We ran DFT-r2SCAN on the (21-30) surface of K2NiP (space group P-6m2) (no spin) and found that its surface formation energy is 0.41 J m⁻².
We ran r2SCAN+rVV10 on the (10-1) surface of Fr3RaPt2PbSb3 (space group Pm) (remark: may be polar) and found that its surface formation energy is 0.33 J m⁻².
When CrSe(001) (space group No. 129) is calculated with r2SCAN+rVV10, the surface formation energy is 0.23 J m⁻².
We ran DFT-r2SCAN on the (311) surface of ScPtZn2 (space group Fm-3m) and found that its surface formation energy is 1.53 J m⁻².
When orthorhombic SrZrO3(100) (space group No. 62) is calculated with DFT-r2SCAN, the surface formation energy is 1.33 J m⁻².
We ran DFT-r2SCAN on the (10-1) surface of Ga3VO7 (space group C2) and found that its surface formation energy is 0.85 J m⁻².
We ran DFT-r2SCAN on Cs2AuBi(201) (space group No. 67) and found that its surface formation energy is 0.18 J m⁻².
When ordered Rb0.25K0.5Li0.25Ge0.75Si0.25(101) (space group No. 31) is calculated with DFT-r2SCAN (remark: may be polar), the surface formation energy is 0.31 J m⁻².